DFT results

Calculations on Zn3SeC3 [P-6m2, #187] with DFT-LDA yield a volume of 12.2 Å³/atom.

Calculations on InBNP [R3m, #160] with PET-OMAD-S (machine-learned potential) yield a bulk modulus of 131 GPa.